DFT results

Within PBEsol, V2PdAuNi8 (space group P-4m2) is found to have an E_mix (ref. VPdNi4 and VAuNi4, both F-43m) of -4.115 meV atom⁻¹.